Within r2SCAN+rVV10, AuPS2 (Cm) is found to have a calculated least direct gap with spin-orbit coupling of 0.87 eV.